Task: estimate the GGA-PBE result for Li2PdH4 (space group I4/mmm, no. 139).
Answer: average volume per atom 10 Å^3/atom

Task: estimate the r²SCAN+rVV10 result for Mg2MnPI3 (space group P3m1, no. 156).
Answer: average volume per atom 28 Å^3/atom

Task: estimate the r²SCAN result for Hf3Ta2N4 (space group P63/mmc).
Answer: average volume per atom 12 Å^3/atom

Q: What does r²SCAN+rVV10 give for Ba3Ni4Sb6 (space group C2/m, no. 12)?
A: The average volume per atom is 26 Å^3/atom.

Q: What does GGA-PBE give for BaLaPt2 (space group Fm-3m)?
A: The average volume per atom is 26 Å^3/atom.

Q: What does r²SCAN give for Ho3Au4Sb4 (space group I-42m)?
A: The average volume per atom is 26 Å^3/atom.

Q: What does r²SCAN+rVV10 give for Zr2NbBr6 (space group P-1, no. 2) (no spin)?
A: The average volume per atom is 27 Å^3/atom.

Q: What does r²SCAN give for sodium hexachlorotitanate(III) (space group P2_1/c, no. 14)?
A: The average volume per atom is 23 Å^3/atom.